DFT results

formula	symmetry	method	remark	magnetic moment [μB/atom]
rhombohedral Ti$_{5}$C$_{2}$N	R-3m, rhombohedral	r²SCAN	the magnetic order is undecided	0.00
trigonal Cr$_{4}$Mn$_{3}$AlB$_{16}$	P3m1, trigonal	revTPSS	-	0.00
rutile germania	-	r²SCAN	-	0.00
hexagonal Nb$_{3}$SnP$_{2}$	P-6m2, hexagonal	r²SCAN	-	0.00
cubic Ti$_{2}$WIn	Fm-3m, cubic	r²SCAN	-	0.00
Ti8Pt5Be11	Pmm2	r²SCAN	the magnetic order is undecided	0.00
orthorhombic ScZrTiOs$_{3}$	Amm2, orthorhombic	r²SCAN	-	0.00
hexagonal Nb$_{7}$C$_{3}$	P6$_{3}$, hexagonal	r²SCAN	-	0.00